Computed values

[DFT (r2SCAN)] SrPtGa6 in P4/mmm, neutral Ga vacancy (9-fold site), 32-atom cell, from the pure elements: formation energy = 1.34 eV
[HSEsol] Pt5CdSi in P4/mmm: calculated band gap = 0.00 eV
[DFT (PBEsol)] FeSbTe in P21/c: shortest distance between two atoms = 2.467 Å
[hybrid DFT (HSE06)] Hg6ZnCd5Se4Te8 in Fmm2 (remark: doubtful: it includes the strain energy of another functional's geometry): energy of mixing from Hg3Zn3Se2Te4 and Hg3Cd3Se2Te4 in the Pmm2 structure = 0.605 meV/atom
[DFT (PBEsol)] Ru7Rh2Ni in P3m1: density of states within about 0.4 eV of the Fermi level = 1.029 states/eV per atom, shear modulus (Hill average) = 171.2 GPa, Young's modulus (Hill average) = 435.9 GPa, elastic constant C11 = 577.2 GPa, elastic constant C12 = 198.2 GPa, elastic constant C13 = 178.8 GPa
[hybrid DFT (HSE06)] PtAg2Cu4 in R3m, (11-20) surface plane, d_slab = 6.8 Å (remark: doubtful): work function = 4.21 eV
[DFT (PBEsol)] SrLaIn in P63/mmc, (11-20) surface, 11.2 Å film: surface energy = 0.83 J/m²
[hybrid DFT (HSE06)] ordered PbS0.375Se0.375Te0.25 in Pm, Al_Pb defect (site 1 of 8), 1 out of 16: substitution energy = 0.32 eV
[DFT (r2SCAN)] InGa2AsSb2 in Pm, neutral As vacancy (next to 4 Ga), 24-atom cell: mean outward shift of the defect site's first shell of neighbours = -0.014 Å, largest shift of a host atom = 0.566 Å
[r²SCAN+rVV10] La2GeI2 in P-3m1, atomically thin sheet, 1L: electron affinity = 4.45 eV
[r²SCAN-L] Zr4NiSn in P4/mcc, neutral V_Sn defect, 24-atom host supercell: density of states within about 0.4 eV of the Fermi level = 1.264 states/eV per atom
[PET-MAD-S 1.6 (machine-learned potential)] CaSc4Pd5 in P4/mmm: lowest optical phonon at the zone centre (negative if imaginary) = 39.76 cm⁻¹
[DFT (r2SCAN)] Ca2AuCu in P4/mmm, neutral V_Ca defect, 32-atom host supercell: density of states within about 0.4 eV of the Fermi level = 0.609 states/eV per atom
[hybrid DFT (HSE06)] Cs2Cu2SSe in Amm2: formation energy = -0.89 eV per atom
[HSEsol] orthorhombic PtSi: density of states within about 0.4 eV of the Fermi level = 0.180 states/eV per atom
[DFT (PBEsol)] Sc3Zn9Al2 in C2/m, Zr_Sc defect (12-fold site), 1 out of 6: density of states within about 0.4 eV of the Fermi level = 0.470 states/eV per atom